Simulation summary

phosphosilicate glass with one P to eight Si (modelled as Si32P4O74), one H2O molecule, at one cell's bottleneck, in a ring of 7 Si, 2 P and 9 O atoms, centred 2.13 Å from the nearest atom of the undisturbed glass, closest contact H to O 1.72 Å by r2SCAN+rVV10 (remark: the glass is a bond-switching model) -> diffusion jump length λ 3.6 Å, maximum host-atom displacement between the endpoints of the migration step 0.6 Å, diffusion barrier of that individual hop from its less stable site, with coarser settings 0.28 eV, diffusion barrier of that individual hop from its more stable site, with coarser settings 0.56 eV
SiO2 with an amorphous structure, one NH3 molecule, at one cell's bottleneck, in a ring of 10 Si and 10 O atoms, centred 2.48 Å from the nearest atom of the undisturbed glass, closest contact H to O 2.11 Å by r2SCAN+rVV10 (remark: a learned potential made the glass; a lower path may be missing) -> diffusion jump length λ 2.9 Å, maximum host-atom displacement between the endpoints of the migration step 0.4 Å, diffusion barrier of that individual hop from its less stable site, with coarser settings 0.27 eV, diffusion barrier of that individual hop from its more stable site, with coarser settings 0.31 eV
amorphous silicon oxycarbide with 9% C and no H (modelled as Si42C10O64), one N2 molecule, at one cell's bottleneck, in a ring of 10 Si, 1 C and 9 O atoms, centred 2.35 Å from the nearest atom of the undisturbed glass, closest contact N to O 2.56 Å by r2SCAN+rVV10 (remark: the glass is a bond-switching model; for the intact gas, which may also react with the glass) -> diffusion jump length λ 6.2 Å, maximum host-atom displacement between the endpoints of the migration step 0.1 Å, diffusion barrier of that individual hop from its less stable site, with coarser settings 0.93 eV, diffusion barrier of that individual hop from its more stable site, with coarser settings 0.94 eV
carbon-doped oxide (SiCOH) with one CH3 per Si (amorphous Si22C22O33H66 model), one NH3 molecule, at one cell's bottleneck, centred 2.1 Å from the nearest atom of the undisturbed glass, closest contact H to H 2.14 Å by r2SCAN+rVV10 (remark: the glass is a bond-switching model; the gas only turns or shifts at the saddle; one of the path's saddles is unconfirmed, so the barrier may be too low; a lower path may be missing) -> diffusion jump length λ 0.4 Å, maximum host-atom displacement between the endpoints of the migration step 3.3 Å, diffusion barrier of that individual hop from its less stable site, with coarser settings 0.21 eV, diffusion barrier of that individual hop from its more stable site, with coarser settings 0.29 eV